Computed values

Calculations on SmAgTiO4 in P-421m with hybrid DFT (HSE06) (remark: 4f levels left out) yield a computed least direct gap of 3.01 eV and a computed band gap with spin-orbit coupling of 2.86 eV.
With r2SCAN+rVV10, we obtain for the (0 0 1) surface plane of InCl in P4/nmm an ionization potential of 5.32 eV.